Computed values

Q: What does r2SCAN give for the (0001) surface of Mg3Rh4Sb (R-3m) (ending in Rh over Sb and, on the other side, ending in Mg over Rh)?
A: The mean surface excess energy per unit area is 1.80 J m⁻² and the mean direction-averaged surface stress (tensile positive) is 1.5 N/m.